## Mn$_{8}$Hf$_{3}$Sc (Cm, No. 8)
r2SCAN results
orbital-resolved DOS at E$_{F}$ for Sc 3d (eV⁻¹ per Sc atom): 0.59
orbital-resolved DOS at E$_{F}$ for Hf 5d (eV⁻¹ per Hf atom): 0.64
orbital-resolved DOS at E$_{F}$ for Mn 3d (eV⁻¹ per Mn atom): 0.46

## InZrY$_{2}$O (P4/mmm, No. 123)
r2SCAN results
average interband ε₂ between 800 and 2500 nm: 28

## FeZnBaF$_{7}$ (P2$_{1}$/c, No. 14)
r2SCAN+U results
avg. Bader vol. (Ba): 23.4 Å³
avg. Bader vol. (Zn): 8.5 Å³
avg. Bader vol. (Fe): 7.2 Å³
avg. Bader vol. (F): 13.3 Å³

## AlRuCoNb (F-43m, No. 216)
r2SCAN results
avg. Bader vol. (Nb): 12.9 Å³
avg. Bader vol. (Co): 14.4 Å³
avg. Bader vol. (Ru): 21.9 Å³
avg. Bader vol. (Al): 6.7 Å³

## Pb$_{2}$NiP$_{2}$O$_{8}$ (P2$_{1}$/c, No. 14)
r2SCAN+U results
occupation n_6s per Pb atom: 1.9
barycentre of the filled part of the Pb 6s band referenced to the valence band edge E$_{v}$: -5.08 eV
occupation n_6p per Pb atom: 0.9
barycentre of the filled part of the Pb 6p band referenced to the valence band edge E$_{v}$: -3.56 eV
occupation n_3d per Ni atom: 8.2
barycentre of the filled part of the Ni 3d band referenced to the valence band edge E$_{v}$: -2.31 eV

## RhBa$_{6}$Te$_{2}$I$_{3}$ (C2/m, No. 12)
r2SCAN+rVV10 results
density of states at the Fermi energy: 0.66 per eV per atom

## La6IrPt3 (P21/c)
r2SCAN results
DOS at the Fermi level (SOC included): 0.79 per eV per atom
cohesive energy with SOC: 5.43 eV per atom

## Pd$_{2}$MgSi (Cmcm, No. 63)
r2SCAN results
real part ε$_{1}$ of the complex permittivity for 633 nm light: -5.5
imaginary permittivity ε″ at 633 nm: 20